Task: estimate the CCSD(T)//ωB97X-D3(BJ) result for the gas-phase dissociative ionization e⁻ + SiH3(CF3) → SiH2(CF3)⁺ (rearranged) + H + 2 e⁻ (remark: not checked against measurements).
Answer: minimum energy thermochemically required for the reaction at 0 K 10.61 eV

Task: estimate the RPBE-D3//r2SCAN+rVV10 result for SiMe3Cl adsorbed on hydroxylated wurtzite ZnO(0001), with 5.6 bridging OH per nm² (coverage 0.92 per nm², reacted: split into SiC3H9 (on O) and Cl (on Zn), 1 Si-Cl bond opened) (remark: not checked against measurements; the slab has an unscreened polarization field; other products may be lower).
Answer: reactive adsorption energy from the gas (negative if exothermic) -2.71 eV

Q: What does HSE06 (relaxed in HSE06) give for interstitial H in amorphous In-Ga oxide (In:Ga = 1:2) (remark: a learned potential made the glass; not checked against measurements; the RPA puts such levels lower in energy)?
A: The standard deviation across samples of the (+1/-1) charge transition level, using the most stable site for each charge state (hydride only for charge -1) is 0.09 eV and the spread (σ) between samples of the ε(+1/-1) level, each charge at its own most stable site is 0.09 eV.

Task: estimate the r2SCAN result for an O atom (bonded to 1 Ga and 2 Zn; to 2 Ga and 1 Zn without the defect; 3.55 Å from the defect) at interstitial H (charge -1; as a hydroxyl; nearest metals Zn at 2.3 Å, In at 2.6 Å, Zn at 2.9 Å, In at 2.9 Å and Ga at 2.9 Å) in reduced-density amorphous InGaZnO4 (ρ = 5.53 g cm⁻³) (remark: not checked against measurements; a learned potential made the glass; metals trap two of the electrons, and in HSE06 such forms are almost never as stable as charge +1; without the cell's charged background, about 0.2 eV higher per unit of positive charge; with the core hole its sign may differ).
Answer: initial-state O 1s core-level shift (CLS) from the mean O binding energy in the defect-free film -0.78 eV and initial-state O 1s core-level binding energy shift relative to the same atom in the defect-free structure -0.51 eV